formula; system; functional; remark; largest C–Ru–P bond angle [degrees]
gaseous Ru(CO)4(PMe3)⁻; doublet, anion of: tetracarbonyl(trimethylphosphine)ruthenium; ωB97X-D3(BJ); the ion is at best metastable; 118
gaseous Ru(CO)3(PF3)⁺; doublet, cation of: tricarbonyl(trifluorophosphine)ruthenium; ωB97X-D3(BJ); -; 179